[SevenNet-0 (machine-learned potential)] tetragonal Si2GeC (P-4m2, No. 115) (remark: doubtful: it relaxed to a cell whose proportions differ from the given one's by over 8%): volume per atom = 15 Å³ per atom